Simulation summary

Q: What does PBEsol give for InGaSe2 (space group R3m)?
A: The theoretical density is 6.385 g/cm3, the avg. NN distance r_NN is 2.741 Å, the lattice parameter a is 3.818 Å, the c is 21.16 Å and the ⟨d⟩ from the Ga site to its 6 NNs is 2.664 Å.